Crystal & Case & Functional & Calculated band gap [eV] \\
\hline
chalcopyrite CuTlSe$_{2}$ (110) & 6.2-Å-thick slab & HSEsol & 0.89 \\